With DFT (r2SCAN), we obtain for Co6LiZnGa4 (No. 139) (-0.5% biaxial strain in the (100) plane) a c-axis length of 16.77 angstrom, a crystal density of 8.677 g/cc, a ⟨dNN⟩ of 2.416 angstrom, a shortest Li nearest-neighbour distance of 2.444 angstrom, a maximum first-shell bond length around lithium of 2.836 angstrom and a lattice strain Δd/d0 of the (100) planes of 0.298 %.
With r2SCAN+D3(BJ), we obtain for zinc selenate (No. 88) (+0.75% uniaxial strain along [100]) (remark: doubtful: two programs disagree under rev-vdW-DF2) a c-axis length of 13.47 angstrom.
Calculations on MoRu6Co3 (No. 156) (+3% biaxial strain in the (10-10) plane) with DFT (r2SCAN) yield a c-axis length of 21.55 angstrom, a crystal density of 10.78 g/cc, a ⟨dNN⟩ of 2.599 angstrom, a shortest Ru nearest-neighbour distance of 2.607 angstrom, a maximum first-shell bond length around ruthenium of 2.766 angstrom and a lattice strain Δd/d0 of the (10-10) planes of -2.288 %.
Calculations on Mo4CrSi3 (No. 140) (+0.5% biaxial strain in the (100) plane) with DFT (r2SCAN) yield a c-axis length of 4.796 angstrom, a crystal density of 7.841 g/cc, a ⟨dNN⟩ of 2.489 angstrom, a shortest Cr nearest-neighbour distance of 2.398 angstrom, a maximum first-shell bond length around chromium of 2.468 angstrom and a lattice strain Δd/d0 of the (100) planes of -0.379 %.
With DFT (r2SCAN), we obtain for Y2AuPd3 (P4mm) (+0.5% uniaxial strain along [100]) a c-axis length of 8.956 angstrom, a crystal density of 9.819 g/cc, a ⟨dNN⟩ of 2.939 angstrom, a shortest Au nearest-neighbour distance of 2.959 angstrom, a maximum first-shell bond length around gold of 3.013 angstrom and an average lateral strain of -0.189 %.
Calculations on tetragonal InTe (I4/mcm) (-0.8% biaxial strain in the (100) plane) with DFT (r2SCAN) yield a c-axis length of 7.151 angstrom, a crystal density of 6.099 g/cc, a ⟨dNN⟩ of 3.014 angstrom, a shortest Te nearest-neighbour distance of 2.827 angstrom, a maximum first-shell bond length around tellurium of 2.827 angstrom and a lattice strain Δd/d0 of the (100) planes of 0.652 %. As measured, unstrained InTe (I4/mcm) has a density of 6.29 g/cm³ (298 K). As measured, unstrained InTe (TlSe type, tetragonal, I4/mcm) has a = 8.437, c = 7.139 Å.
Calculations on Ge7Si (No. 115) (+1% uniaxial strain along [100]) with DFT (r2SCAN) yield a c-axis length of 11.20 angstrom, a crystal density of 4.942 g/cc, a ⟨dNN⟩ of 2.438 angstrom, a shortest Si nearest-neighbour distance of 2.415 angstrom, a maximum first-shell bond length around silicon of 2.424 angstrom and an average lateral strain of -0.204 %.
Calculations on NaBeAs (No. 194) (+1% biaxial strain in the (10-10) plane) with DFT (r2SCAN) yield a c-axis length of 8.977 angstrom, a crystal density of 3.117 g/cc, a ⟨dNN⟩ of 2.512 angstrom, a shortest As nearest-neighbour distance of 2.201 angstrom, a maximum first-shell bond length around arsenic of 2.215 angstrom and a lattice strain Δd/d0 of the (10-10) planes of -0.258 %. Experimentally, unstrained NaBeAs (Ni2In type, P63/mmc) has a = 3.82, c = 8.948 Å (X-ray diffraction) and a density of 3.16 g/cm³ (directly measured density).
With DFT (r2SCAN), we obtain for La2Ni4InSi3 (No. 115) (-3% uniaxial strain along [100]) a c-axis length of 10.05 angstrom, a crystal density of 6.991 g/cc, a ⟨dNN⟩ of 2.533 angstrom, a shortest La nearest-neighbour distance of 3.101 angstrom, a maximum first-shell bond length around lanthanum of 3.592 angstrom and an average lateral strain of 1.013 %.
Calculations on CdHg3Zn4Se8 (No. 156) (+0.8% biaxial strain in the (10-10) plane) with DFT (r2SCAN) yield a c-axis length of 27.80 angstrom, a crystal density of 6.386 g/cc, a ⟨dNN⟩ of 2.531 angstrom, a shortest Hg nearest-neighbour distance of 2.641 angstrom, a maximum first-shell bond length around mercury of 2.656 angstrom and a lattice strain Δd/d0 of the (10-10) planes of -0.811 %.
Calculations on Al8PAs5Sb2 (No. 160) (-1% biaxial strain in the (11-20) plane) with hybrid DFT (HSE06) yield a c-axis length of 79.34 angstrom, a crystal density of 3.781 g/cc, a ⟨dNN⟩ of 2.450 angstrom, a shortest As nearest-neighbour distance of 2.439 angstrom, a maximum first-shell bond length around arsenic of 2.479 angstrom and a lattice strain Δd/d0 of the (11-20) planes of 0.620 %.
Calculations on Ba2SeH2 (No. 139) (+1.6% uniaxial strain along [100]) with hybrid DFT (HSE06) yield a c-axis length of 13.76 angstrom, a crystal density of 4.834 g/cc, a ⟨dNN⟩ of 2.806 angstrom, a shortest Ba nearest-neighbour distance of 2.630 angstrom, a maximum first-shell bond length around barium of 2.645 angstrom and an average lateral strain of -0.274 %.
With DFT (r2SCAN), we obtain for Ta4Co7Ag (No. 166) (-2% uniaxial strain along [1-100]) a c-axis length of 24.85 angstrom, a crystal density of 12.87 g/cc, a ⟨dNN⟩ of 2.490 angstrom, a shortest Co nearest-neighbour distance of 2.334 angstrom, a maximum first-shell bond length around cobalt of 2.552 angstrom and an average lateral strain of 0.728 %.
With r2SCAN+D3(BJ), we obtain for C26H10N4 (No. 2) (at 2 GPa) (remark: doubtful: two programs disagree under rVV10) a c-axis length of 11.61 angstrom and a volume change of -11.66 %.
Calculations on AuS2Cl (C2221) with HSE06+D3 (remark: doubtful: two programs disagree under rev-vdW-DF2) yield a c-axis length of 4.492 angstrom.
Calculations on BeMg3S2Se2 (No. 160) (-1.5% biaxial strain in the (10-10) plane) with hybrid DFT (HSE06) yield a c-axis length of 38.90 angstrom, a crystal density of 2.867 g/cc, a ⟨dNN⟩ of 2.353 angstrom, a shortest Mg nearest-neighbour distance of 2.414 angstrom, a maximum first-shell bond length around magnesium of 2.528 angstrom and a lattice strain Δd/d0 of the (10-10) planes of 2.357 %.
With DFT (r2SCAN), we obtain for TiSiO4 (I41/a) (+1.5% uniaxial strain along [110]) a c-axis length of 10.15 angstrom, a crystal density of 4.347 g/cc, a ⟨dNN⟩ of 1.710 angstrom, a shortest Si nearest-neighbour distance of 1.653 angstrom, a maximum first-shell bond length around silicon of 1.660 angstrom and an average lateral strain of -0.533 %.
Calculations on MoCrPt6 (P4/mmm) (+2% biaxial strain in the (100) plane) with DFT (PBEsol) yield a c-axis length of 7.954 angstrom, a crystal density of 18.21 g/cc, a ⟨dNN⟩ of 2.739 angstrom, a shortest Pt nearest-neighbour distance of 2.734 angstrom, a maximum first-shell bond length around platinum of 2.829 angstrom and a lattice strain Δd/d0 of the (100) planes of -2.273 %.
Calculations on Sc2ZrTiCo4 (No. 123) (+3.6% biaxial strain in the (100) plane) with DFT (r2SCAN) (remark: doubtful) yield a c-axis length of 6.477 angstrom, a crystal density of 6.067 g/cc, a ⟨dNN⟩ of 2.674 angstrom, a shortest Ti nearest-neighbour distance of 2.646 angstrom, a maximum first-shell bond length around titanium of 2.770 angstrom and a lattice strain Δd/d0 of the (100) planes of -2.338 %.
Calculations on LiScSeTe (No. 160) with DFT (PBEsol) (remark: doubtful) yield a c-axis length of 19.95 angstrom.
With DFT (PBEsol), we obtain for Pu2Pd2In (P4/mbm) (remark: not the ground state; doubtful) a c-axis length of 3.910 angstrom.
Calculations on vanadium dioxide (No. 63) (+0.75% biaxial strain in the (001) plane) with DFT (r2SCAN) (remark: doubtful: the run may have ended in a false, metastable or unconverged electronic or spin state) yield a c-axis length of 6.101 angstrom, a crystal density of 3.829 g/cc, a ⟨dNN⟩ of 1.764 angstrom, a shortest V nearest-neighbour distance of 1.677 angstrom, a maximum first-shell bond length around vanadium of 2.029 angstrom and a lattice strain Δd/d0 of the (001) planes of -1.121 %. When unstrained VO2 (monoclinic, P21/c) is measured, the density is 4.65 g/cm³ (X-ray density).
Calculations on Ca4Se3 (No. 166) (+1.5% biaxial strain in the (11-20) plane) with DFT (r2SCAN) yield a c-axis length of 41.43 angstrom, a crystal density of 3.167 g/cc, a ⟨dNN⟩ of 2.968 angstrom, a shortest Se nearest-neighbour distance of 2.965 angstrom, a maximum first-shell bond length around selenium of 3.001 angstrom and a lattice strain Δd/d0 of the (11-20) planes of -0.832 %.
With hybrid DFT (HSE06), we obtain for hafnium titanate (No. 119) (remark: doubtful: two programs disagree under PBEsol) a c-axis length of 10.06 angstrom and a ⟨d⟩ from the Hf site to its 6 NNs of 2.053 angstrom.